{"compound": "Sn3CuO4", "space_group": "P4mm", "system": "Al substituting for Cu, 1 in 4", "method": "rVV10", "substitution energy [eV]": -3.91}